formula, symmetry, system, method, result
rhombohedral LN, "R3c, no. 161", Pt_Nb, r²SCAN, "Q_Bader(Pt), q = +5 2.34 e; Q_Bader(Pt), q = +4 2.22 e; Q_Bader(Pt), q = +3 2.17 e; Q_Bader(Pt), q = +2 2.13 e; Q_Bader(Pt), q = +1 2.03 e; Q_Bader(Pt), q = 0 1.89 e"
CuAu-ordered Ga₀.₅Al₀.₅As, -, "Ptᵢ, an ordered alloy", r²SCAN, "Q_Bader(Pt), q = +1 -0.91 e; Q_Bader(Pt), q = 0 -0.97 e"